Simulation summary

r2SCAN with the coupling to phonons gives Dy$_{2}$Ga$_{3}$Pd (Cm) a r2SCAN Sommerfeld coefficient of 7.68 mJ/(mol K²). r2SCAN with the coupling to phonons predicts that HgCd2 (I4/mmm) has a r2SCAN Sommerfeld coefficient of 3.63 mJ/(mol K²). r2SCAN with the coupling to phonons predicts that Nb2BN (Cmcm) has a r2SCAN Sommerfeld coefficient of 4.22 mJ/(mol K²). r2SCAN with the coupling to phonons predicts that orthorhombic HoNiGe3 (No. 65) has a r2SCAN Sommerfeld coefficient of 4.05 mJ/(mol K²). r2SCAN with the coupling to phonons gives Au$_{2}$Si$_{2}$Y (I4/mmm) a r2SCAN Sommerfeld coefficient of 4.05 mJ/(mol K²). r2SCAN with the coupling to phonons predicts that Ge$_{2}$LaTc$_{2}$ (C2/m) has a r2SCAN Sommerfeld coefficient of 7.44 mJ/(mol K²). r2SCAN with the coupling to phonons predicts that TiNbB2 (Amm2) has a r2SCAN Sommerfeld coefficient of 5.08 mJ/(mol K²). r2SCAN with the coupling to phonons predicts that GaN$_{2}$Ti$_{4}$ (Cmcm) has a r2SCAN Sommerfeld coefficient of 9.75 mJ/(mol K²). r2SCAN with the coupling to phonons gives CN$_{2}$Sc$_{6}$ (C2/m) a r2SCAN Sommerfeld coefficient of 13.61 mJ/(mol K²). r2SCAN with the coupling to phonons predicts that Sc6Bi5Te (C2/m) has a r2SCAN Sommerfeld coefficient of 8.56 mJ/(mol K²). r2SCAN with the coupling to phonons predicts that Cu2Te2Se (P-1) has a r2SCAN Sommerfeld coefficient of 3.79 mJ/(mol K²). r2SCAN with the coupling to phonons predicts that CaGa$_{4}$Sm (F$\bar{4}$3m) has a r2SCAN Sommerfeld coefficient of 9.86 mJ/(mol K²).